Simulation summary

compound & space group & system & functional & energy of formation of the defect with the Fermi energy at the gap centre, in the growth limit that favours it [eV] \\
\hline
rhombohedral ordered BSe0.5S0.5 & No. 160 & B-site Cd & the study of a defect (r2SCAN+rVV10, against HSE06's band edges) & 2.61 \\
tetragonal MgBe3Po2Te2 & No. 115 & H in an interstitial position & the study of a defect (r2SCAN+rVV10, against HSE06's band edges) & 1.08 \\
HgBeTe2 & I-42d & As on Te's site & the study of a defect (r2SCAN+rVV10, against HSE06's band edges) & 0.08 \\
trigonal BeAl2SbAsTe & No. 156 & H in an interstitial position & the study of a defect (r2SCAN+rVV10, against HSE06's band edges) & 1.14 \\
rhombohedral CaSnN2 & No. 166 & Sn-site Al & the study of a defect (r2SCAN+rVV10, against HSE06's band edges, with one trapped carrier's self-interaction removed) & 1.41 \\
monoclinic CdAlSiP3 & No. 4 & Cd-site Ag & the study of a defect (r2SCAN+rVV10, against HSE06's band edges, with one trapped carrier's self-interaction removed) & 0.24 \\
monoclinic In2GaTe3 & No. 12 & H in an interstitial position & the study of a defect (r2SCAN+rVV10, against HSE06's band edges) & 1.43 \\
CdZn3O4 & P3m1 & Li on Zn's site & the study of a defect (r2SCAN, against HSE06's band edges, with one trapped carrier's self-interaction removed) & 0.79 \\